Calculations on LiAgCdSiSe3Te (space group P1) with evGW0@PBEsol yield a calculated minimum vertical band gap of 2.003 eV. Calculations on wurtzite BeO (space group P63mc) (-1% biaxial strain in the (10-10) plane) with LDA yield a calculated minimum vertical band gap of 7.690 eV. In experiments on unstrained BeO (P63mc), the band gap is 10.6 eV.